Task: estimate the rev-vdW-DF2 result for conversion of the ring species cyclo[C(CH2CH3)CH(O)CHCHCHCH]* to cyclo[C(CH2CH2)CH(O)CHCHCHCH]* with release of H* onto Ru(10-11).
Answer: C-H bond length in the transition state (breaking bond) 1.55 angstrom, modulus of the imaginary harmonic frequency of the transition structure on a rigid slab 997 cm⁻¹, Bader charge on the adsorbate in the transition state (net) -1.08 e and zero-point vibrational energy correction to the forward reaction barrier -0.16 eV